DFT results

formula & symmetry & system & method & linear expansion coefficient α at 300 K from uMLIP molecular dynamics [×10⁻⁶ K⁻¹] \\
\hline
magnesium metaborate & No. 82 & temperature: 1200 & PET-MAD, by classical dynamics at 300 K & 8.2 \\